{"compound": "ZrCuSn", "space_group": "P63mc", "method": "phonons alone in r²SCAN, at 300 K", "electron MFP at 300 K [nm]": 6.1}
{"compound": "MoGe", "space_group": "P213", "method": "phonons alone in PBEsol, at 300 K", "electron MFP at 300 K [nm]": 1.8}
{"compound": "B2 PdBe", "space_group": "Pm-3m", "method": "phonons alone in r²SCAN, at 300 K", "electron MFP at 300 K [nm]": 11.8}
{"compound": "AgNbS2", "space_group": "P63/mmc", "method": "phonons alone in PBEsol, at 300 K", "electron MFP at 300 K [nm]": 4.7}